{"formula": "LiMn3Cl8", "sg": "C2/m", "xc": "r2SCAN+U+rVV10", "field gradient Vzz (Li) [×10²¹ V/m²]": -0.03}
{"formula": "Zr4SnN2S", "sg": "P-6m2", "xc": "r²SCAN", "formation energy [eV per atom]": -1.52}